With GGA-PBEsol, we obtain for a (1 0 0)-oriented ordered Sn₀.₅Ge₀.₅ surface in C2/m, #12 (5.4 Å film) an electron work function of 4.17 eV.
With GGA-PBEsol, we obtain for a (112̄0)-oriented ordered Ca₀.₅Ba₀.₅S surface in R3̄m, #166 (6.3 Å film) an IP of 3.71 eV.
Calculations on the (100) surface of MoGeSi in I4mm (6.6 Å film) with PET-MAD-S 1.6 (machine-learned potential) yield a γ_surf of 2.36 J/m2.
Calculations on Ir with GGA-PBEsol yield a N(E) within ~0.2 eV of E_F of 0.909 states/eV per atom and a mean magnitude of the group velocity on the Fermi surface of 7.924 10⁵ m/s.
Calculations on a free-standing 2D crystal of ordered GeTe₀.₅Se₀.₅ in Pmc2₁, #26 (2 layers) with LDA (remark: doubtful: the cells may differ in a second way, such as a distortion that only some of them made, so their differences needn't come from the stated change) yield a harmonic mean of the directional hole effective masses of 0.197 m_e.
With r²SCAN+rVV10, we obtain for a free-standing 2D crystal of 4H-PbI₂ in P6₃mc, #186 (3 layers) an IP of 6.47 eV.
Calculations on the (010) surface of AuCuSn8 in C222 (17.4 Å film) with PW91 (remark: doubtful: it includes the strain energy of another functional's geometry) yield a γ_surf of 0.47 J/m2.
Calculations on a (112̄0)-oriented ZnHg₂S₂Se surface in P3m1, #156 (8.3 Å film) with GGA-PBE yield a γ_surf of 0.12 J/m2.